Simulation summary

Pr2Fe2O3Se2 (I4/mmm), +1.5% biaxial strain in the (001) plane / r2SCAN meta-GGA / calculated E_gap: 0.00 eV
TiPt3Cu2 (Cmmm) / HSE06 hybrid DFT / calculated E_gap: 0.00 eV
triclinic ZnAl2S2TeSe (P1) / r2SCAN meta-GGA / calculated E_gap: 2.58 eV
orthorhombic Fe3In2B2 (Cmmm), FM state / TM / calculated E_gap: 0.00 eV